Computed values

monoclinic Tl2YScS4 (space group P2/m) by r2SCAN+rVV10 -> avg. Bader charge (Tl) 0.62 e, avg. Bader charge (Y) 2.01 e, avg. Bader charge (Sc) 1.88 e, avg. Bader charge (S) -1.28 e
tetragonal NdScSb (space group I4/mmm) by r2SCAN+rVV10 -> minimum Sc–Sb interatomic distance 3.05 Å, minimum Nd–Sb interatomic distance 3.25 Å
LaRh3P (space group I4mm) by DFT (r2SCAN) (remark: metallic, and in good metals electrons carry most of the heat) -> ratio of bulk modulus to shear modulus 3.38, speed of longitudinal sound waves 4.99 km/s, vt 2.30 km/s, average acoustic velocity 2.59 km/s, Debye temp. 298 K, minimum phonon thermal conductivity 0.80 W/mK
monoclinic KCdTiCl6 (space group C2/c) by r2SCAN+U+rVV10 -> minimum Ti–Cl interatomic distance 2.43 Å, minimum Cd–Cl interatomic distance 2.60 Å, minimum K–Cl interatomic distance 3.07 Å
orthorhombic Ag2Zn5Al (space group Pbam) by DFT (r2SCAN) -> Al-site Vzz -0.62 ×10²¹ V/m², asymmetry parameter of the electric field gradient at Al 0.67, magnitude of the Al quadrupole coupling constant 2.20 MHz, highest-frequency Al NQR line 0.616 MHz
tetragonal La2TaIr3Si4 (space group P-4m2), 193Ir Mössbauer spectrum by DFT (r2SCAN) -> average isomer shift relative to Ir metal 0.85 mm/s
hexagonal Pd6Sn2Te (space group P-62m) by DFT (r2SCAN) -> worst-axis ρ0λ 16.7 ×10⁻¹⁶ Ω m²
K3ErSc2S6 (space group C2/m) by DFT (r2SCAN) -> K 3p electron count per atom (filled states) 6.0, mean energy of the filled potassium 3p states measured from the valence band edge -13.11 eV, Er 5d electron count per atom (filled states) 1.8, Sc 3d electron count per atom (filled states) 1.5, S 3p electron count per atom (filled states) 5.0, mean energy of the filled sulfur 3p states measured from the valence band edge -1.71 eV